crystal & symmetry & system & method & remark & energy of substitution [eV] \\
\hline
D03 Fe$_{3}$Al & - & point defect Zr$_\text{Al}$, substitution level 1/8 & r2SCAN+rVV10 & - & 0.91 \\
Pt5Pd2Zn & I4/mmm & Au substituting for Pt (next to 8 Pt and 4 Zn), 1 in 25 & r2SCAN+SOC & doubtful: it includes the strain energy of another functional's geometry & 0.50 \\
hexagonal Zr$_{5}$GeSb$_{3}$ & P6$_{3}$/mcm & point defect Al$_\text{Ge}$, substitution level 1/4 & hybrid DFT (HSE06) & - & 0.68 \\
monoclinic Sr$_{8}$RhAu$_{2}$ & C2/m & point defect Cu$_\text{Au}$, substitution level 1/6 & optB88-vdW & doubtful: it includes the strain energy of another functional's geometry & 1.67 \\